Calculated properties

## C1 Ge2 Si6 Sn3 (C2)
N12 results
remark: doubtful: it includes the strain energy of another functional's geometry
energy of mixing from Si6CGe5 and Si6CSn5 in the C2 structure: 52.82 meV/atom